- Ni$_{9}$O$_{13}$Zn$_{2}$ (C2/m): r²SCAN+U log-log slope of magnetic moment versus volume 0.29, bulk modulus of elasticity 192 GPa